First-principles data

r2SCAN+rVV10 run on hexagonal Ba₂PdAuSb₂ in P-6m2, no. 187 finished: elastic constant (C11) = 113 GPa, elastic constant (C12) = 62.2 GPa, elastic constant (C13) = 27.3 GPa, elastic constant (C33) = 73.4 GPa, elastic constant (C44) = 26.3 GPa